With SevenNet-l3i5 (machine-learned potential), we obtain for SrMg4Zr (space group P-6m2) a lowest q = 0 optical phonon frequency ν<sub>opt</sub> (minus sign if imaginary) of 69.18 cm⁻¹.